trigonal Al3Ca3NbO14Sn2 (space group No. 150); PBEsol (remark: without LO-TO splitting); ω_max(Γ): 794 cm⁻¹
tetragonal IrPdSi (space group No. 129); SevenNet-l3i5 (machine-learned potential) (remark: without LO-TO splitting); ω_max(Γ): 485 cm⁻¹
trigonal As2BaLaPd2 (space group No. 164); PET-OMat-S (machine-learned potential) (remark: without LO-TO splitting); ω_max(Γ): 191 cm⁻¹
In3S4 (space group C2/m); PET-OMat-S (machine-learned potential) (remark: without LO-TO splitting); ω_max(Γ): 266 cm⁻¹
LaGa2 (space group P6/mmm), -2.4% biaxial strain in the (11-20) plane; PET-MAD-S 1.6 (machine-learned potential) (remark: without LO-TO splitting); ω_max(Γ): 236 cm⁻¹
tetragonal AgPt8 (space group No. 139); PBEsol (remark: without LO-TO splitting); ω_max(Γ): 189 cm⁻¹
tetragonal AlAu4Mg3 (space group No. 139); PET-MAD-S 1.6 (machine-learned potential) (remark: without LO-TO splitting); ω_max(Γ): 288 cm⁻¹
monoclinic S2SeTeZr2 (space group No. 11); PET-OMat-S (machine-learned potential) (remark: doubtful: it relaxed to a cell whose proportions differ from the given one's by over 8%; without LO-TO splitting); ω_max(Γ): 303 cm⁻¹